Computed values

* Mn₁₂Nd in I-4m2, No. 119: r2SCAN meta-GGA density of electronic states at εF 0.43 per eV per atom
* IrMg₄Zn₂ in R-3m, No. 166: r2SCAN meta-GGA hyperbolic window width 0.00 eV, ⟨ε2^inter⟩ (800–2500 nm) 25
* CsS₂Sc in R-3m, No. 166: r2SCAN+rVV10 shifted to the HSE06 gap long-wavelength limit of the optical refractive index n∞ 2.30, electronic part of the relative permittivity (εel) 5.28, refractive index at a wavelength of 589 nm 2.43, birefringence in the long-wavelength limit 0.084, optical anisotropy Δn (589 nm) 0.115, νd 12
* Cr₂O₅P in C2/c, No. 15: r2SCAN+U average volume per atom 11.2 Å³/atom